According to PBE, an isolated sheet of SbVTe4 has a density of states within about 0.2 eV of the Fermi level of 0.497 states/eV per atom, a spin polarisation near the Fermi level of 28.83 % and a largest spin moment on one atom of 1.279 μB.

At the SCAN level, EuGeN2 (space group P3m1) (remark: doubtful) shows a density of states within about 0.2 eV of the Fermi level of 0.804 states/eV per atom and a spin polarisation near the Fermi level of 90.00 %.

According to PBE+D3(BJ), NbPtSe2Te2 (space group No. 10) (at 1 GPa) has a density of states within about 0.2 eV of the Fermi level of 0.730 states/eV per atom.

According to BLYP, Hf2AlTiC4 (space group No. 47) has a density of states within about 0.2 eV of the Fermi level of 0.328 states/eV per atom.

According to LDA, Mo3Ag (space group No. 10) has a density of states within about 0.2 eV of the Fermi level of 0.807 states/eV per atom and a mean Fermi velocity of 3.949 10⁵ m/s.

At the PBEsol level, La2Ge (space group No. 194) shows a density of states within about 0.2 eV of the Fermi level of 1.402 states/eV per atom.

According to PBE, HfTaCrN3 (space group No. 44) (on the lattice of HfTaNbN3) has a density of states within about 0.2 eV of the Fermi level of 0.452 states/eV per atom, a spin polarisation near the Fermi level of 10.98 % and a largest spin moment on one atom of 2.252 μB.

According to r²SCAN, NiCuAl2 (space group No. 123) (+1.2% biaxial strain in the (001) plane) has a density of states within about 0.2 eV of the Fermi level of 0.240 states/eV per atom and a mean Fermi velocity of 8.992 10⁵ m/s.

According to LAK, TaNbRu6 (space group P4/mmm) (+1.6% biaxial strain in the (001) plane, other dimensions held) has a density of states within about 0.2 eV of the Fermi level of 1.058 states/eV per atom.

At the optB86b-vdW level, SrTiNi2Zn (space group No. 38) shows a density of states within about 0.2 eV of the Fermi level of 0.863 states/eV per atom.

At the RPBE level, LaYRu4Sb4 (space group C2/m) (+1.5% uniaxial strain along [001], other dimensions held) shows a density of states within about 0.2 eV of the Fermi level of 0.477 states/eV per atom.

At the PBE level, BaSrNb2O6 (space group No. 123) (remark: doubtful) shows a density of states within about 0.2 eV of the Fermi level of 0.262 states/eV per atom.

At the PW91 level, FeNi (space group No. 221) shows a density of states within about 0.2 eV of the Fermi level of 1.574 states/eV per atom, a mean Fermi velocity of 2.740 10⁵ m/s, a spin polarisation near the Fermi level of -79.63 % and a largest spin moment on one atom of 2.831 μB. Experiment gives Fe0.5Ni0.5 (alloy, Fm-3m) an ordered moment of 2.6 μB (for Fe, neutron diffraction and magnetometry).

At the PBEsol+D3(BJ) level, AuIn2 (space group No. 225) (-1% biaxial strain in the (001) plane) shows a density of states within about 0.2 eV of the Fermi level of 0.326 states/eV per atom, a mean Fermi velocity of 11.69 10⁵ m/s, an energy relative to the unstrained cell of 1.644 meV/atom and a mean in-plane stress, positive in tension of -1.148 GPa.

According to PBEsol, Pd2GeSi (space group P4mm) (+1.5% shear strain between [110] and [001]) has a density of states within about 0.2 eV of the Fermi level of 0.244 states/eV per atom, a mean Fermi velocity of 7.361 10⁵ m/s, an energy relative to the unstrained cell of 0.788 meV/atom and a shear stress of 1.124 GPa.

According to LDA, Zr2WTiSi4 (space group No. 6) (-2.4% uniaxial strain along [100]) has a density of states within about 0.2 eV of the Fermi level of 0.557 states/eV per atom, an energy relative to the unstrained cell of 8.628 meV/atom and a uniaxial stress, positive in tension of -7.295 GPa.

At the PBEsol level, L11 NiCu (space group R-3m) (remark: doubtful) shows a density of states within about 0.2 eV of the Fermi level of 0.842 states/eV per atom and a spin polarisation near the Fermi level of -13.89 %.

At the revTPSS level, Sn2CO (space group R-3m) shows a density of states within about 0.2 eV of the Fermi level of 0.374 states/eV per atom and a mean Fermi velocity of 6.214 10⁵ m/s.

According to PBE+D3(BJ), ZnGeN2 (space group No. 187) (remark: doubtful) has a density of states within about 0.2 eV of the Fermi level of 0.338 states/eV per atom.

According to PW91, In2ScAlO6 (space group No. 123) (on the lattice of La2ScAlO6) has a density of states within about 0.2 eV of the Fermi level of 0.399 states/eV per atom.

At the PBE level, CuPt2O3 (space group I4/mmm) shows a density of states within about 0.2 eV of the Fermi level of 0.582 states/eV per atom.

According to LDA, SnS2 (space group P63/mmc) (remark: doubtful) has a density of states within about 0.2 eV of the Fermi level of 0.304 states/eV per atom.

According to PBEsol, Ga2AlP2Sb (space group P3m1) (on the lattice of Ga2AlP2As) has a density of states within about 0.2 eV of the Fermi level of 0.065 states/eV per atom.

At the PBE level, an isolated sheet of PdTa2S4Se2 (+0.5% biaxial strain in its plane) shows a density of states within about 0.2 eV of the Fermi level of 0.134 states/eV per atom, an energy relative to the unstrained cell of 0.429 meV/atom and a mean in-plane stress, positive in tension of 0.562 N/m.